Calculated properties

LuAu4 (space group I4/m, No. 87)
functional: r2SCAN
d_NN(Au–Au): 2.94 Å
nearest-neighbour Lu–Au distance: 2.96 Å

PdSnS (space group Pca21)
functional: r2SCAN
nearest-neighbour Pd–S distance: 2.50 Å
nearest-neighbour Sn–S distance: 2.51 Å

La2Rh3AuSn4 (space group P-4m2)
functional: r2SCAN
nearest-neighbour Rh–Sn distance: 2.56 Å
nearest-neighbour Au–Sn distance: 2.70 Å
nearest-neighbour La–Sn distance: 3.48 Å

C6H6KNaO7 (space group P-1)
functional: r2SCAN+rVV10
nearest-neighbour H–O distance: 0.98 Å
nearest-neighbour H–C distance: 1.09 Å
nearest-neighbour C–O distance: 1.23 Å
nearest-neighbour Na–O distance: 2.32 Å
nearest-neighbour K–O distance: 2.63 Å

C13H14CuN4O2S (space group P-1, No. 2)
functional: r2SCAN+rVV10
nearest-neighbour O–H distance: 0.99 Å
nearest-neighbour N–H distance: 1.03 Å
nearest-neighbour C–H distance: 1.08 Å
nearest-neighbour C–N distance: 1.30 Å
nearest-neighbour C–O distance: 1.32 Å
d_NN(N–N): 1.33 Å

HfNbS4 (space group C2/m, No. 12)
functional: r2SCAN+rVV10
nearest-neighbour Nb–S distance: 2.48 Å
nearest-neighbour Hf–S distance: 2.52 Å

RbUI2Br8 (space group P-1, No. 2)
functional: r2SCAN+rVV10
nearest-neighbour I–Br distance: 2.54 Å
nearest-neighbour U–Br distance: 2.66 Å
nearest-neighbour Rb–Br distance: 3.56 Å

Au4Al (space group I4/m, No. 87)
functional: r2SCAN
nearest-neighbour Au–Al distance: 2.64 Å

Ti4PdAl (space group P4/mmm, No. 123)
functional: r2SCAN
nearest-neighbour Ti–Pd distance: 2.74 Å
nearest-neighbour Ti–Al distance: 2.77 Å

PbU2S5 (space group P21/c)
functional: r2SCAN
nearest-neighbour U–S distance: 2.68 Å
nearest-neighbour Pb–S distance: 2.79 Å

Gd3Mg3HgGa2 (space group P-62m, No. 189)
functional: r2SCAN
nearest-neighbour Mg–Ga distance: 2.83 Å
nearest-neighbour Mg–Hg distance: 2.89 Å
nearest-neighbour Gd–Ga distance: 3.14 Å

Fr3Ca2I2Cl5 (space group I4/mmm, No. 139)
functional: r2SCAN+rVV10
nearest-neighbour Ca–Cl distance: 2.70 Å
nearest-neighbour Ca–I distance: 3.12 Å
nearest-neighbour Fr–Cl distance: 3.72 Å

K2CuPd3F12 (space group C2/m, No. 12)
functional: r2SCAN+U
nearest-neighbour Cu–F distance: 1.89 Å
nearest-neighbour Pd–F distance: 1.92 Å
nearest-neighbour K–F distance: 2.73 Å

RbNiPuBr6 (space group P-31c, No. 163)
functional: r2SCAN+U
nearest-neighbour Ni–Br distance: 2.60 Å
nearest-neighbour Pu–Br distance: 2.89 Å
nearest-neighbour Rb–Br distance: 3.44 Å

NiCr2S4 (space group C2/m, No. 12)
functional: r2SCAN
nearest-neighbour Cr–S distance: 2.35 Å
nearest-neighbour Ni–S distance: 2.37 Å

Na3MnNp2Te6 (space group C2/m, No. 12)
functional: r2SCAN+rVV10
nearest-neighbour Mn–Te distance: 2.97 Å
nearest-neighbour Np–Te distance: 3.10 Å
nearest-neighbour Na–Te distance: 3.18 Å

MnCrO4 (space group C2/m, No. 12)
functional: r2SCAN+U
nearest-neighbour Cr–O distance: 1.62 Å
nearest-neighbour Mn–O distance: 2.05 Å

LaSc2Ga3 (space group P4/mmm, No. 123)
functional: r2SCAN
nearest-neighbour Sc–Ga distance: 2.89 Å
nearest-neighbour La–Ga distance: 3.25 Å

CsNa(NH2)2 (space group P3_221, No. 154)
functional: r2SCAN
nearest-neighbour N–H distance: 1.02 Å
nearest-neighbour Na–N distance: 2.35 Å
nearest-neighbour Cs–N distance: 3.31 Å

Ag2RuO2F4 (space group C2/m)
functional: r2SCAN+rVV10
nearest-neighbour Ru–O distance: 1.74 Å
nearest-neighbour Ru–F distance: 1.97 Å
nearest-neighbour Ag–O distance: 2.11 Å

Y5AgGa4 (space group P4/mmm)
functional: r2SCAN
nearest-neighbour Y–Ga distance: 3.08 Å
nearest-neighbour Y–Ag distance: 3.14 Å

Ta6RhAu (space group Pm-3)
functional: r2SCAN
d_NN(Ta–Ta): 2.56 Å
nearest-neighbour Ta–Rh distance: 2.89 Å
nearest-neighbour Ta–Au distance: 2.90 Å

Sc2MnFe3 (space group P6_3/mmc, No. 194)
functional: r2SCAN
d_NN(Fe–Fe): 2.44 Å
nearest-neighbour Mn–Fe distance: 2.54 Å
nearest-neighbour Sc–Fe distance: 2.93 Å

Na4MnTeO6 (space group C2, No. 5)
functional: r2SCAN+U
nearest-neighbour Te–O distance: 1.95 Å
nearest-neighbour Mn–O distance: 2.20 Å
nearest-neighbour Na–O distance: 2.29 Å